First-principles data

## Ba5Pa3Te12 (P-62m)
DFT (r2SCAN) results
enthalpy of formation: -1.59 eV per atom